Calculated properties

amorphous Ir60Ta15N25, melt-quenched / PBEsol (remark: its elements have begun to separate, so it may depend on the cell's size; a learned potential made the glass) / typical dNN(Ta–Ta) 3.22 Å / typical distance from Ta to its nearest N neighbor 2.02 Å / typical distance from Ta to its nearest Ir neighbor 2.67 Å / typical dNN(N–N) 2.65 Å / typical distance from N to its nearest Ir neighbor 2.01 Å / typical dNN(Ir–Ir) 2.58 Å
Ir₆₅Ta₃₅ with an amorphous structure, formed by rapid cooling of the melt / PBEsol (remark: a learned potential made the glass) / typical dNN(Ta–Ta) 3.06 Å / typical distance from Ta to its nearest Ir neighbor 2.57 Å / typical dNN(Ir–Ir) 2.63 Å